Crystal & System & Theory & Remark & A$_{iso}$(¹⁷⁷Hf) [MHz] & Axial part (A∥ − A$_{iso}$)/2 of the ¹⁷⁷Hf hyperfine tensor [MHz] \\
\hline
monoclinic HfO$_{2}$ & complex formed by La on the Hf site and Ta on the Hf site, charge -1, spin 1/2, about C1 symmetry, nucleus: Hf with 7 O at 2.04 to 2.24 Å, 3.5 Å from the atom with the most spin & r²SCAN on HSE06 geometries & hardly checked against measurements for such a metal; the isotropic part lacks core polarization & 4.42 & -0.21 \\